When substitutional C on the O site paired with substitutional N on the O site in low quartz (silica) (charge 0, C1 symmetry, atom: the defect's N, with 1 C and 2 Si as neighbours) is calculated with DFT-r2SCAN, the on-site force constant along the stiffest axis (all other atoms fixed) is 38.6 eV/Å², the middle eigenvalue of the on-site force-constant matrix with all other atoms held fixed is 33.4 eV/Å² and the self-force constant along the softest principal axis with the rest of the lattice frozen is 8.44 eV/Å².